F4Ra [R-3m]; r2SCAN with spin–orbit coupling; r²SCAN energy gap with spin-orbit interaction 1.93 eV
Cl6InRb3Tl2 [C2/m]; r2SCAN with spin–orbit coupling; r²SCAN energy gap with spin-orbit interaction 3.11 eV